Computed values

gas-phase dissociation GaMe2(OMe) → GaMe2 + OCH3 / CCSD(T)//ωB97X-D3(BJ) (remark: not checked against measurements) / bond dissociation energy at 0 K 4.22 eV
bare Mo(110), surface Mo atom (bonded to H and 10 Mo; level with the adsorbate-free surface's top heavy atom; one of 4 alike) beside the adsorbed product of the step H2 → H* + H* (H2 dissociates at a bond to H), coverage 0.89 per nm² / PBEsol ΔSCF on r2SCAN+rVV10 geometries (remark: the product may have lower forms) / core-level Mo 3d5/2 binding energy (from the Fermi level, calibrated to one measured line) 227.73 eV / core-level Mo 3d5/2 binding-energy shift (relative to the substrate's own line) -0.17 eV
gas-phase dissociative electron attachment e⁻ + BHMeCl → BHCl + CH3⁻ / PBE0-D3(BJ)//ωB97X-D3(BJ) (remark: not checked against measurements) / thermochemical threshold energy at 0 K 4.49 eV
IrSi (Pnma), free-standing 0.42 nm thick (101) film, 6 atomic layers, both faces Ir-terminated and cut 0.21 Å above the next Si layer, 300 K, current along [10-1] / PBEsol on rescaled r2SCAN geometries (remark: not checked against measurements; partly reconstructed from the ideal cut) / ballistic conductance per width 2.25 G₀/nm / ballistic conductance per cross-sectional area 0.421 ×10¹⁵ S/m² / ratio to the bulk's ballistic conductance per area 1.55 / ratio to the bulk's conductivity (at the same constant relaxation time) 2.14
reaction CHCHCHCCHO* + O* → CHCHCHCCO* + OH* on the Cu(111) surface / RPBE//rev-vdW-DF2 (remark: not checked against measurements) / reaction energy (each species adsorbed separately) -0.09 eV
non-crystalline In–Ga–Zn oxide with [In]:[Ga]:[Zn] = 3:1:2, O atom (bonded to 2 In, 1 Ga and 1 Zn; 2.77 Å from the defect) at an O vacancy holding one H (charge -1; as H on metal; the missing O was bonded to 2 In and 2 Zn; nearest metals In at 1.3 Å, In at 1.7 Å, In at 2.8 Å, Zn at 3.8 Å and Ga at 3.8 Å) / LAK on r2SCAN geometries (remark: such values missed their lab check; a learned potential made the glass; metals trap two of the electrons, and in HSE06 such forms are almost never as stable as charge +1) / quadrupole coupling C_Q of ¹⁷O 1.41 MHz
isolated Fe⁰–Sn⁰ atom pair, spin-polarized (unrestricted), lowest state found / scalar-relativistic r2SCAN / expectation value of S² (0.7 Å apart) 2.02 / expectation value of S² (0.8 Å apart) 2.03 / expectation value of S² (0.9 Å apart) 2.03 / expectation value of S² (1 Å apart) 6.01 / expectation value of S² (1.1 Å apart) 2.03 / expectation value of S² (1.2 Å apart) 0.19
rhodium (Fm-3m, #225), cobalt diffusion via vacancies, substituting for Rh, as a complex with a vacant Rh site / optB86b-vdW on r2SCAN geometries (remark: not checked against measurements) / migration barrier (in all three dimensions) 1.61 eV / top of the highest hop in which the guest moves (above the lowest guest-vacancy pair) 1.30 eV / solute-vacancy binding energy (positive if they attract) 0.02 eV
amorphous In-Ga-Zn oxide (In:Ga:Zn = 2:1:3), O atom (bonded to 1 In and 3 Zn; 2.96 Å from the defect) at interstitial H (charge +1; as a hydroxyl; nearest metals Zn at 2.3 Å, Zn at 2.3 Å, Zn at 2.7 Å, Zn at 2.7 Å and Ga at 2.8 Å) / r²SCAN (remark: not checked against measurements; a learned potential made the glass; without the cell's charged background, about 0.2 eV higher per unit of positive charge; with the core hole its sign may differ) / initial-state O 1s binding-energy shift (relative to its element's mean in the defect-free film) -0.60 eV / initial-state O 1s binding-energy shift (relative to the same atom without the defect) 0.13 eV
TiN (Fm-3m), O trapped at a vacancy of N, O next to 6 Ti / r2SCAN+rVV10 on rescaled r2SCAN geometries (remark: not checked against measurements) / binding energy of interstitial O to the vacancy (positive if they attract, without zero-point energy) 6.76 eV / binding energy of interstitial O to the vacancy (positive if they attract, with zero-point energy from r2SCAN) 6.82 eV
polar orthorhombic (Pca21) ZrO2 with La on 6.25% of the cation sites and compensating vacancies on 1.56% of the O sites, with the dopants filling adjacent cation planes in turn, normal to the polar phase's c axis, stress-free, Zr30La2O63 cell, uniform polarization reversal with the polar and spacer layers swapping roles / GGA-PBEsol (remark: not checked against measurements) / switching barrier 39.9 meV per formula unit / energy of the reversed state relative to the start, with the dopants left in place 12.8 meV per formula unit / spontaneous polarization (half the charge switched along c) 50.2 μC/cm²
S in place of one Ti atom 4.2 Å below the Al-terminated γ-TiAl(110) surface, indices of the four-atom cell / rev-vdW-DF2 (remark: this method missed its lab check on pure metals) / substitution energy (S taken from gaseous H2S minus H2, Ti returned to solid Ti) -0.02 eV